First-principles data

| compound | system | theory | remark | indium-115 quadrupolar coupling C_Q [MHz] |
|---|---|---|---|---|
| non-crystalline In-Zn oxide of metal composition In:Zn = 2:1 | In atom (bonded to 5 O; 3.22 Å from the defect) at two interstitial H from a split H2 (charge 0; as one H on metal and a hydroxyl; the metals nearest to either H are Zn at 1.6 Å, Zn at 2.4 Å, In at 2.5 Å, Zn at 2.6 Å and In at 2.7 Å) | LAK on r²SCAN geometries | such values missed their lab check, which had only other elements; a learned potential made the glass | 207 |